Within PET-OMat-S (machine-learned potential), rhombohedral AgLi3KNBr2 in R3m, rhombohedral is found to have a highest zone-centre vibration of the computed cell of 640.0 cm⁻¹.
Within HSE06, rhombohedral KRb2YI6 (potassium rubidium yttrium iodide) in R-3, rhombohedral is found to have a highest zone-centre vibration of the computed cell of 155.9 cm⁻¹ and an energy of mixing from Rb3YI6 and K3YI6 in the R-3 structure of -2.769 meV/atom.
trigonal Mg5CdSe6 (magnesium cadmium selenide) in P31m, trigonal was studied in PBEsol, where its highest zone-centre vibration of the computed cell equals 286.4 cm⁻¹ and its energy of mixing from CdSe and MgSe in the P63mc structure equals 1.370 meV/atom.
wurtzite beryllium selenide was studied in PBEsol, where its highest zone-centre vibration of the computed cell equals 567.9 cm⁻¹.
Within SevenNet-0 (machine-learned potential), rock-salt mercury(II) selenide is found to have a highest zone-centre vibration of the computed cell of 148.1 cm⁻¹.
triclinic Sc2Cl2I3Br in P1, triclinic was studied in HSE06+D3, where its highest zone-centre vibration of the computed cell equals 315.9 cm⁻¹ and its energy of mixing from ScClI2 and ScClBr2 in the C2/m structure equals 2.705 meV/atom.
Within PBEsol, tetragonal ordered Na2.5Li0.5Sb in P4/mmm, tetragonal is found to have a highest zone-centre vibration of the computed cell of 206.8 cm⁻¹.
Within rev-vdW-DF2, tetragonal tungstic oxide in P4/nmm, tetragonal (-3.6% (100) biaxial strain) (remark: doubtful: the cell's symmetry or starting geometry may have kept it from a lower structure) is found to have a highest zone-centre vibration of the computed cell of 1069 cm⁻¹, an energy relative to the unstrained cell of 45.34 meV/atom and a mean in-plane stress, positive in tension of -6.501 GPa.
Within PET-MAD-S 1.6 (machine-learned potential), 2H-Si0.5Ge0.5 is found to have a highest zone-centre vibration of the computed cell of 412.5 cm⁻¹ and an energy of mixing from Si and Ge in the P63/mmc structure of 9.037 meV/atom.
Within PET-OMat-S (machine-learned potential), RbFeIrAs2 in I-4m2 is found to have a highest zone-centre vibration of the computed cell of 269.9 cm⁻¹ and an energy of mixing from RbIr2As2 and RbFe2As2 in the I4/mmm structure of 4.254 meV/atom.
tetragonal CuAuSn2Sb2 (copper gold tin antimonide) in P-4m2, tetragonal was studied in PBEsol (remark: doubtful), where its highest zone-centre vibration of the computed cell equals 139.1 cm⁻¹.
rhombohedral Sr3NiO4 (strontium nickel oxide) in R-3c, rhombohedral was studied in HSE06, where its highest zone-centre vibration of the computed cell equals 637.1 cm⁻¹ and its largest spin moment on one atom equals 1.510 μB.
Within PBEsol, cubic barium difluoride is found to have a highest zone-centre vibration of the computed cell of 242.7 cm⁻¹.
monoclinic Ga2In2PNAs2 in Pm, monoclinic was studied in PBEsol, where its highest zone-centre vibration of the computed cell equals 525.1 cm⁻¹ and its energy of mixing from InGaNAs and InGaPAs in the Pmn21 structure equals 25.25 meV/atom.
Within r2SCAN, triclinic PbZr2Ca2GeO10 in P1, triclinic is found to have a highest zone-centre vibration of the computed cell of 808.7 cm⁻¹.
CaSe in F-43m was studied in r2SCAN, where its highest zone-centre vibration of the computed cell equals 225.7 cm⁻¹.
Within r²SCAN+D3(BJ)-ATM, trigonal zinc titanium nitride in P3m1, trigonal is found to have a highest zone-centre vibration of the computed cell of 719.1 cm⁻¹.
Within MACE-MPA-0 (machine-learned potential), monoclinic Y-Hf-Zn compound Y2HfZn3 in C2/m, monoclinic is found to have a highest zone-centre vibration of the computed cell of 160.2 cm⁻¹.
Within r²SCAN+D3(BJ)-ATM, FrCsAt2 in P4/mmm is found to have a highest zone-centre vibration of the computed cell of 56.98 cm⁻¹ and an energy of mixing from FrAt and CsAt in the Pm-3m structure of 0.827 meV/atom.
Within r2SCAN, monoclinic BaSr3Ca2O6 (barium strontium calcium oxide) in C2/m, monoclinic is found to have a highest zone-centre vibration of the computed cell of 419.0 cm⁻¹.
Within HSE06, Na2AuCoO4 in Cm (+1.5% biaxial strain in the (100) plane) is found to have a highest zone-centre vibration of the computed cell of 693.0 cm⁻¹, a largest spin moment on one atom of 1.742 μB, an energy relative to the unstrained cell of 1.909 meV/atom and a mean in-plane stress, positive in tension of 1.377 GPa.
wurtzite MgS in P63mc was studied in AM05, where its highest zone-centre vibration of the computed cell equals 345.0 cm⁻¹.
tetragonal K-Rb-Sr-Bi compound KRbSr2Bi2 in P4mm, tetragonal was studied in vdW-DF2, where its highest zone-centre vibration of the computed cell equals 140.6 cm⁻¹ and its energy of mixing from RbSrBi and KSrBi in the P4/nmm structure equals 1.361 meV/atom.
Within HSE06, orthorhombic Ca3GeO in Imma, orthorhombic (at the lattice parameters of Ca3SiO) is found to have a highest zone-centre vibration of the computed cell of 387.7 cm⁻¹.